DFT (PBEsol) gives the PdTa₂ (1 1 0) surface [Fmmm, orthorhombic] (film thickness 13.8 Å) a WF of 4.33 eV.
PET-OMat-S+D3(BJ) (machine-learned potential) gives RhRb₃H₆ [Fm3̄m, cubic] a mean atomic volume of 16.1 Å³ per atom.
TPSS predicts that the KCl₂ (0 1 0) surface [C2/m, monoclinic] (film thickness 10.8 Å) (remark: doubtful: it includes the strain energy of another functional's geometry) has a surface energy σ of 0.26 J m-2.
r2SCAN+SOC predicts that RbF₂ [I4/mmm, tetragonal] (remark: doubtful: the average over energy may be far from the value at the Fermi level itself, and can even change the other way) has a DOS within ~0.4 eV of E_F of 0.863 states/eV per atom.
DFT (r2SCAN) gives Ga₃ZnAu₄La₂ [P4̄m2, tetragonal] a lattice parameter along the a axis of 4.482 Å and a unit-cell parameter c of 10.35 Å.
MS0 predicts that an atomically thin sheet of InGeS₃ [P3̄1m, trigonal] (4 monolayers) has an electron affinity (EA) of 4.53 eV.
r2SCAN+SOC gives a neutral Ta vacancy (site 2 of 2) in MgTa3B8 [P6/mmm] (48-atom cell, from the pure elements) (remark: doubtful) a defect formation enthalpy ΔH_f of 2.15 eV.
DFT (r2SCAN) gives the MoW₆ (0 0 1) surface [I4/mmm, tetragonal] (film thickness 11.0 Å) an average nearest-neighbor distance of 2.679 Å, a height difference between the highest and lowest nuclei in the film of 9.154 Å and a shortest interatomic distance of 2.641 Å.
HISS gives IrTaSi [Pnma, orthorhombic] a DOS within ~0.4 eV of E_F of 0.150 states/eV per atom.
HISS predicts that KAs₂ [C2/m, monoclinic] has a theoretical minimum direct band gap of 1.447 eV.
r2SCAN+SOC predicts that Sn₂GeSi [I2₁2₁2₁, orthorhombic] has a theoretical HOMO-LUMO gap of 0.000 eV.
DFT (PBEsol) predicts that the point defect Ba_La in Co₂RuLa [R3m, rhombohedral] (1 out of 8) has a DOS within ~0.4 eV of E_F of 1.070 states/eV per atom, a spin polarization near the Fermi level of -29.08 %, a total spin moment per cell of 18.65 Bohr magnetons and a max. atomic spin moment m_s of 1.158 Bohr magnetons.